First-principles data

HSE06 (partly with r2SCAN force constants) + T-matrix and Boltzmann transport gives Se on C's site in 4H-SiC (space group P63mc) (4H polytype, hexagonal (h) C site, neutral, averaged over directions) (remark: the same calculation in r2SCAN missed its lab check; rough, as it's largely extrapolated to long waves; from a small supercell, whose images affect the defect strongly) a lattice thermal conductivity at room temperature for a defect concentration of 1 × 10²¹ cm⁻³ of 66.7 W/(m K).